First-principles data

indium oxide (Pbcn), +4.5% biaxial strain parallel to (001), zero out-of-plane strain by HSE06 → theoretical Eg^dir 1.913 eV; vs experimental value: unstrained In2O3 (cubic, Ia-3): band gap 2.8 eV (direct)
ZnBiI (Cmcm), uniaxial strain ∥ [001]: -1.6% by PBEsol0 (remark: doubtful) → theoretical Eg 1.22 eV
Hf2SiAs3 (P-4m2) by r2SCAN → room-temperature resistivity 32.5 μΩ·cm
ZrRhP (F-43m) by PBEsol → bulk modulus B0 175 GPa
HfRhAs (F-43m), on the lattice of TiRhAs by MS2 → theoretical Eg 1.19 eV
TaNb2MoP4 (P3m1) by SCAN → heat of formation -0.90 eV atom⁻¹
Ga4TeSeS2 (Cm), (100)-plane biaxial strain: -1% by r2SCAN+D3(BJ) → first-shell Te bond distance (max.) 2.609 Å, strain perpendicular to the (100) plane 0.566 %
CsKAsF6 (P3m1) by SevenNet-0 (machine-learned potential) → heat of formation -2.44 eV atom⁻¹